Calculations on a (110) slab of MoPt2-type VPt2 (film 8.9 angstroms in thickness) with r2SCAN meta-GGA yield a workfunction of 5.19 eV.